r²SCAN+rVV10 gives the reaction N-H* + Ru(PhEt)(Et-chd) → N-Ru(Et-chd)(PhEt·H)* (Ru(PhEt)(Et-chd) = (1-ethyl-1,4-cyclohexadiene)(ethylbenzene)ruthenium) at a full inhibitor layer of butanal (bound by butanal → C4H8O*; 0.9 per nm²) on amorphous Si₃N₄ with 4.3 NH₂ and 4.3 NH per 100 Å² of surface (1.16 nm² periodic slab model) (remark: an unconfirmed saddle; one patch of a glass that a learned potential made; the slab has a lower form) a transition-state Bader charge of the reacting N atom of -1.60 e, a transition-state Bader charge of the reacting H atom of 0.28 e, a transition-state Bader charge of the reacting Ru atom of 0.76 e and a transition-state Bader charge of the reacting C atom of -0.13 e.